HfZrO₄ (Pc), Oᵢ-Si(Hf) associate, polar orthorhombic phase, Hf and Zr in alternate (001) planes, charge +1, spin 1/2, about C1 symmetry, nucleus: Zr with 7 O at 2.03 to 2.31 Å, 2.91 Å from the atom with the most spin
functional: PBEsol on HSE06 geometries
remark: this charge is never the stable one; the isotropic part lacks core polarization
anisotropic component (A∥ − A_iso)/2 of the ⁹¹Zr hyperfine tensor: -1.79 MHz

monoclinic ZrO₂, Hᵢ-Mg(Zr) associate, charge 0, spin 1/2, about C1 symmetry, nucleus: Zr with 7 O at 2.05 to 2.31 Å, 2.12 Å from the atom with the most spin
functional: DD-PBE0 on HSE06 geometries
remark: this charge is never the stable one; the isotropic part lacks core polarization
anisotropic component (A∥ − A_iso)/2 of the ⁹¹Zr hyperfine tensor: 0.44 MHz